First-principles data

r2SCAN+rVV10 run on Hg2Mo3I7Br in No. 2 finished: volume = 32.9 Å³ per atom
DFT-r2SCAN run on Hf-Zr-Ni compound Hf11ZrNi12 in No. 44 finished: volume = 16.0 Å³ per atom
DFT-r2SCAN run on MgGe2SeCl4 in No. 156 finished: formation energy = -1.14 eV/atom
r2SCAN+rVV10 run on Sn3Se4S in No. 12 finished: volume = 31.6 Å³ per atom
r2SCAN+rVV10 run on KBaCdPTe in Cmc21 finished: shear modulus = 13 GPa, E-modulus = 32 GPa
r2SCAN+rVV10 run on silver dithionate (AgSO3) in No. 150, (01-11) face finished: γ_surf = 0.42 J m-2
r2SCAN+U run on CrTi17O36 in Cm (remark: the magnetic order is undecided) finished: net magnetization = 0.04 Bohr magnetons per atom
DFT-r2SCAN run on La-Pb-Bi compound La2PbBi in No. 63 finished: shear modulus = 26 GPa, E-modulus = 67 GPa
r2SCAN+rVV10 run on Cs-Na-Li-Bi compound Cs2NaLi3Bi2 in No. 160 finished: shear modulus = 8 GPa, E-modulus = 18 GPa
DFT-r2SCAN run on InGaN2 (indium gallium nitride) in No. 122, neutral N vacancy, μ_N at the N-rich limit finished: ΔEf = 1.51 eV
r2SCAN+rVV10 run on Ca2BeGeSiO7 in P21 finished: theoretical density = 3.57 g/cm^3, energy relative to competing phases = 6 meV atom⁻¹, cohesive energy per atom = 6.07 eV/atom
r2SCAN+rVV10 run on Cu3ZnTi24Se48Br in No. 6 finished: net magnetization = 0.00 Bohr magnetons per atom
DFT-r2SCAN run on La4HfIr3O14 (lanthanum hafnium iridium oxide) in No. 166, (10-17) face finished: γ_surf = 1.16 J m-2
DFT-r2SCAN run on Co-Au-Ga compound Co3AuGa2 in No. 51, (001) face, slab: large finished: adsorption energy of COOH calculated with the r²SCAN functional = -1.04 eV, adsorption energy of HCOO calculated with the r²SCAN functional = -1.88 eV, r²SCAN relative adsorption energy ΔΔE_ads(COOH − HCOO) = 0.84 eV
the study of doping limits (r2SCAN, against HSE06's band edges) run on α-strontium monohydrogen phosphate finished: n-type pinning energy below the CBM = 3.75 eV
r2SCAN+rVV10 run on La31YCTe23 in No. 1 finished: volume = 31.1 Å³ per atom
r2SCAN+rVV10 run on CsNaBa2Hg2Te2Se2F2 in No. 8 finished: volume = 29.8 Å³ per atom
DFT-r2SCAN run on Co5Ni4 in I4/mmm finished: theoretical density = 9.22 g/cm^3, energy relative to competing phases = 24 meV atom⁻¹, cohesive energy per atom = 4.69 eV/atom, density of states at the Fermi level = 0.87 per eV per atom
DFT-r2SCAN run on ScHf2Tl2N2 (scandium hafnium thallium nitride) in No. 164 finished: formation energy = -1.14 eV/atom
DFT-r2SCAN run on Hf2Zr7TlC8Sb in R3m finished: net magnetization = 0.00 Bohr magnetons per atom
r2SCAN+U run on CsRb3V4F12 (cesium rubidium vanadium fluoride) in No. 229 finished: elongation of the equilibrium crystal shape = 1, flatness of the crystal's equilibrium form = 1, area-weighted mean surface energy from the Wulff construction = 0.57 J m-2, formation energy at a particle size of 5 nm = -2.985 eV/atom
DFT-HSE06 run on NaMn6Ti8O24 (sodium manganese titanium oxide) in No. 47 finished: formation energy = -2.68 eV/atom
DFT-r2SCAN run on Os-Ta-In compound Os2TaIn in No. 225 finished: shear modulus = 136 GPa, E-modulus = 350 GPa
DFT-HSE06 run on Ta2WMo2O14 (tantalum tungsten molybdenum oxide) in No. 31 finished: theoretical minimum direct energy gap = 3.31 eV, theoretical band gap including spin-orbit coupling = 2.80 eV